Calculated properties

Ce2CuS4 (I4/mmm) / PBEsol / density 5.578 g/cc / mean nearest-neighbour (NN) spacing 2.486 Å / lattice parameter a 4.367 Å / c 14.74 Å / mean bond length between the Ce site and its 9 nearest neighbours 3.015 Å